Crystal  Functional  Remark  Defect segregation energy with respect to bulk Al₃Sc (negative = bound) [eV]
diffusion of the pair of substitutional Ti and a vacancy on Al sites along the Σ3 (112)[1-10] symmetric tilt grain boundary in L12 Al3Sc  RPBE  not checked against measurements; not relaxed in its magnetic state  -1.22